Task: estimate the HISS result for a Cu_Ca center in rhombohedral Ca3UO6 (tricalcium uranate) in #148 (substitution level 1/12) (remark: doubtful).
Answer: calculated widest gap near the Fermi level 4.442 eV